According to WC, ordered PbS0.5Se0.5 (P4mm) (remark: doubtful: it includes the strain energy of another functional's geometry) has a ΔE relative to P4/nmm of 3.06 meV/atom.

At the PET-OMat-S (machine-learned potential) level, FeRuSc2O6 (R3) shows a wavenumber of the lowest-lying optical phonon at the Brillouin zone centre (negative if imaginary) of 170.7 cm-1.

At the PBE level, B2 RhAl (Pm-3m) (at 10 GPa) shows a V/N of 13.0 Å³/atom.

According to PET-OMat-S (machine-learned potential), VNCl (Cmmm) has a Hill shear modulus of 66.81 GPa and a Young's modulus (Voigt–Reuss–Hill average) of 168.8 GPa.